TiAg (space group P4/mmm) by r2SCAN meta-GGA -> density of states within about 0.2 eV of the Fermi level 1.210 states/eV per atom, mean Fermi velocity 3.959 10⁵ m/s, elastic constant C11 126.2 GPa, elastic constant C12 133.0 GPa, elastic constant C13 97.10 GPa, elastic constant C33 177.5 GPa
Ir2Ni (space group Cmmm) by GGA-PBEsol -> magnetic moment 0.21 μB/atom